{"formula": "PbZrO3", "sg": "Pbam", "case": "+2% biaxial strain in the (001) plane", "xc": "DD-PBE0", "calculated smallest direct gap [eV]": 4.075}
{"formula": "LuLaP₂", "sg": "P4/mmm, No. 123", "xc": "HSE12s", "density of states within about 0.2 eV of the Fermi level [states/eV per atom]": 0.039}